Calculated properties

1. low-density a-InGaZnO4 (ρ = 5.24 g/cm³), metal with a share of the trapped electrons at an O vacancy (charge 0): r²SCAN ΔSCF (remark: not checked against measurements; a learned potential made the glass; some sites aren't minima in HSE06; some sites include a lasting rearrangement of the glass) core-level Ga 2p binding-energy shift (relative to its element's mean in the defect-free film, mean over 26 sites where that is Ga) -0.34 eV, core-level Ga 2p binding-energy shift (relative to its element's mean in the defect-free film, lowest of 26 sites where that is Ga) -0.69 eV, core-level Ga 2p binding-energy shift (relative to its element's mean in the defect-free film, highest of 26 sites where that is Ga) 0.16 eV, scatter (1σ) of the core-level Ga 2p binding-energy shift (over 26 sites where that is Ga) 0.24 eV
2. clean AlN(000-1)-2×2 with Al adatoms, reaction N2H4(g) → NH2* + NH2* (dissociative adsorption; NH2 goes to the Al adatom and NH2 to the N rest atom) at an adatom and the nearest rest atom (bare Al and bare N), 1.00 nm² cell: transition-state theory on HSE06-D3(BJ)//r²SCAN+rVV10 (remark: r2SCAN+rVV10 missed its lab check on barriers) log10 of the rate of crossing the barrier in s⁻¹ (from the gas at 1 Torr, per free site, 1100 °C) 4.2, log10 of the rate of crossing the barrier in s⁻¹ (from the gas at 1 Torr, per free site, 1350 °C) 3.9, log10 of the rate of crossing the barrier in s⁻¹ (from the gas at 1 Torr, per free site, 1600 °C) 3.8, log10 of the rate constant of crossing the barrier in s⁻¹ (from the adsorbed state, 1100 °C) 7.0, log10 of the rate constant of crossing the barrier in s⁻¹ (from the adsorbed state, 1350 °C) 7.8, log10 of the rate constant of crossing the barrier in s⁻¹ (from the adsorbed state, 1600 °C) 8.5
3. IrSi in No. 62, vacancy-assisted Ga migration, substitutional on the Si site, paired with a Si vacancy, b < a < c setting, chemical potentials limited by the elemental phases or spontaneous vacancy formation, competing compounds neglected: r2SCAN (remark: this method missed its lab check; diffusion in real samples may be far faster) activation energy of diffusion with equilibrium vacancies (Ir-rich) 3.07 eV, activation energy of diffusion with equilibrium vacancies (Si-rich) 4.54 eV
4. ZnO (wurtzite), Na content 8.33% and Sc content 8.33% of cation sites, zero stress, one Zn40Na4Sc4O48 special quasirandom structure (SQS), single-domain: r2SCAN (remark: not checked against measurements) elastic constant C11 188 GPa, elastic constant C12 118 GPa, elastic constant C13 101 GPa, elastic constant C33 165 GPa, elastic constant C44 37 GPa